r2SCAN+rVV10 gives the (210) surface of orthorhombic MgSiN2 in Pna21 a surface energy of 2.44 J/m².

HSE06 gives SnPN3 in P21 a lattice thermal conductivity in its best direction at 300 K by the Boltzmann equation in HSE06 of 15.71 W/(m K) and a rise in the lattice thermal conductivity in HSE06 at 300 K with one isotope of each element of 1.8 %.

r2SCAN+U gives Ti2VO4 in Fdd2 a free path beyond which half of the heat is carried at 300 K by the Boltzmann equation in r2SCAN+U of 40.4 nm and a share of the heat-carrying phonons' scattering that is by four-phonon collisions at 300 K by the Boltzmann equation in r2SCAN+U of 2.8 %.

Boltzmann equation in r2SCAN, with Cd's mass set to 65.4 gives Mg2Cd3SeS4 in I-4m2 (temperature: 300, mass of: Cd, mass: 65.4) a mean lattice thermal conductivity at 300 K by the Boltzmann equation in r2SCAN, with one element's mass changed of 9.90 W/(m K), a lattice thermal conductivity in its best direction at 300 K by the Boltzmann equation in r2SCAN, with one element's mass changed of 10.98 W/(m K), a lattice thermal conductivity in its worst direction at 300 K by the Boltzmann equation in r2SCAN, with one element's mass changed of 7.76 W/(m K), a ratio of the best direction's lattice thermal conductivity to the worst's at 300 K by the Boltzmann equation in r2SCAN, with one element's mass changed of 1.41, a mean lattice thermal conductivity with one isotope of each element at 300 K by the Boltzmann equation in r2SCAN, with one element's mass changed of 10.18 W/(m K) and a mean width of the phonons, as a share of their frequency, at 300 K by the Boltzmann equation in r2SCAN, with one element's mass changed of 1.16 %.

r2SCANh gives Na2TiTeO6 in R3 a static permittivity of 10.1.

r2SCAN gives Ba2MnS3 in Pnma a density of 4.31 g/cm³, an energy above competing phases of -10 meV/atom and a cohesive energy of 4.71 eV/atom.

r2SCAN+rVV10 gives cubic CuIr2S4 a net moment of 0.00 μB per atom.

r2SCAN gives tetragonal Ag2MgGeS4 in P-42m, #111 a density of 4.09 g/cm³, an energy above competing phases of 35 meV/atom and a cohesive energy of 3.51 eV/atom.

Boltzmann equation in r2SCAN+rVV10, with Hg's mass set to 112.4 gives tetragonal ordered Hg0.5Zn0.5SiAs2 in I-4, #82 (temperature: 300, mass of: Hg, mass: 112.4) a share of the lattice thermal conductivity that is tunnelling between modes at 300 K by the Boltzmann equation in r2SCAN, with one element's mass changed of 1.63 %, a share of the heat-carrying phonons' scattering that is by four-phonon collisions at 300 K by the Boltzmann equation in r2SCAN, with one element's mass changed of 19.5 %, a free path beyond which half of the heat is carried at 300 K by the Boltzmann equation in r2SCAN, with one element's mass changed of 126.7 nm, a lattice thermal conductivity along a at 300 K by the Boltzmann equation in r2SCAN, with one element's mass changed of 6.78 W/(m K), a lattice thermal conductivity along b at 300 K by the Boltzmann equation in r2SCAN, with one element's mass changed of 6.78 W/(m K) and a lattice thermal conductivity along c at 300 K by the Boltzmann equation in r2SCAN, with one element's mass changed of 5.25 W/(m K).

r2SCAN+rVV10 predicts that the rhombohedral RbK2Au3P2 (0001) surface in R-3m, #166 (remark: may be polar) has a surface energy of 0.57 J/m².

r2SCAN predicts that monoclinic SrSnSiO5 in C2/c, #15 has a volume of 12.9 Å³ per atom.

r2SCAN gives Ca3Ge2O7 in Cmc21 a lattice thermal conductivity along a at 300 K by the Boltzmann equation in r2SCAN of 4.46 W/(m K), a lattice thermal conductivity along b at 300 K by the Boltzmann equation in r2SCAN of 4.97 W/(m K), a lattice thermal conductivity along c at 300 K by the Boltzmann equation in r2SCAN of 5.29 W/(m K), a free path beyond which half of the heat is carried at 300 K by the Boltzmann equation in r2SCAN of 33.3 nm, a mean lattice thermal conductivity with one isotope of each element at 300 K by the Boltzmann equation in r2SCAN of 4.93 W/(m K) and a share of the heat-carrying phonons' scattering that is by four-phonon collisions at 300 K by the Boltzmann equation in r2SCAN of 8.6 %.